First-principles data

5-layer stack of MoS2 in AbA BcB CaC BcB CaC stacking, site letters run upward through the stack, cations lowercase and anions uppercase / r2SCAN+rVV10 (remark: not checked against measurements) / mean on-site electrostatic potential of layer 2 with respect to that of layer 1 (layers labeled from the bottom): -46.9 mV / interlayer electron transfer from layer 1 up to layer 2: 1.68 ×10¹² cm⁻² / mean on-site electrostatic potential of layer 3 with respect to that of layer 2 (layers labeled from the bottom): -54.9 mV / interlayer electron transfer from layer 2 up to layer 3: 1.78 ×10¹² cm⁻² / mean on-site electrostatic potential of layer 4 with respect to that of layer 3 (layers labeled from the bottom): 53.9 mV / interlayer electron transfer from layer 3 up to layer 4: -1.80 ×10¹² cm⁻²